the study of doping limits (r2SCAN, against HSE06's band edges) gives L21 Fe2TiSi an n-type doping limit (E_CBM − EF) of 0.738 eV and a p-type Fermi-level pinning energy above the valence-band maximum of -0.20 eV.
the study of doping limits (r2SCAN, against HSE06's band edges) gives CaLaAlO4 (space group I4mm, No. 107) an n-type doping limit (E_CBM − EF) of 0.05 eV and a p-type Fermi-level pinning energy above the valence-band maximum of 1.25 eV.
the study of doping limits (r2SCAN, against HSE06's band edges) gives indium(III) oxide (space group Pbcn, No. 60) an n-type doping limit (E_CBM − EF) of -2.15 eV, a p-type Fermi-level pinning energy above the valence-band maximum of 1.22 eV and a lower of the n-type and p-type doping limits of -2.15 eV.
the study of doping limits (r2SCAN, against HSE06's band edges) predicts that chalcopyrite ZnGeP2 (space group I-42d) has an n-type doping limit (E_CBM − EF) of 0.23 eV, a p-type Fermi-level pinning energy above the valence-band maximum of -0.15 eV and a lower of the n-type and p-type doping limits of -0.15 eV.
the study of doping limits (r2SCAN+rVV10, against HSE06's band edges) gives lithium metasilicate (space group Cmc2_1, No. 36) an n-type doping limit (E_CBM − EF) of 0.91 eV and a p-type Fermi-level pinning energy above the valence-band maximum of 0.99 eV.
the study of doping limits (r2SCAN+rVV10, against HSE06's band edges) predicts that magnesium indium sulfide (space group R-3m, No. 166) has an n-type doping limit (E_CBM − EF) of -0.114 eV and a p-type Fermi-level pinning energy above the valence-band maximum of 1.35 eV.
the study of doping limits (r2SCAN, against HSE06's band edges) gives InB3O6 (space group C2) an n-type doping limit (E_CBM − EF) of -0.39 eV and a p-type Fermi-level pinning energy above the valence-band maximum of 0.75 eV.
the study of doping limits (r2SCAN, against HSE06's band edges) predicts that Ba2HfO4 (space group I4/mmm, No. 139) has an n-type doping limit (E_CBM − EF) of -0.25 eV and a p-type Fermi-level pinning energy above the valence-band maximum of 0.74 eV.
the study of doping limits (r2SCAN, against HSE06's band edges) gives CuZn2GaTe4 (space group I-42m, No. 121) an n-type doping limit (E_CBM − EF) of 0.82 eV and a p-type Fermi-level pinning energy above the valence-band maximum of 0.07 eV.
the study of doping limits (r2SCAN+rVV10, against HSE06's band edges) gives Bi2Mg4O9 (space group P-3c1) an n-type doping limit (E_CBM − EF) of -0.61 eV and a p-type Fermi-level pinning energy above the valence-band maximum of 1.40 eV.
the study of doping limits (r2SCAN+rVV10, against HSE06's band edges) gives Ag2BeSnS4 (space group I-42m, No. 121) an n-type doping limit (E_CBM − EF) of 0.14 eV and a p-type Fermi-level pinning energy above the valence-band maximum of -0.03 eV.
the study of doping limits (r2SCAN+rVV10, against HSE06's band edges) predicts that BaIBr (space group Pnma) has an n-type doping limit (E_CBM − EF) of -0.60 eV.